ZnTe (P6422), (11-20) surface, 7.8 Å film; PBE; electron affinity: 3.74 eV [experiment: ZnTe (F-43m): electron affinity = 3.5 eV (300 K)]
Ba2HfO4 (I4/mmm), (001)-oriented surface, 20.4 Å film; PW91; electron affinity: 1.01 eV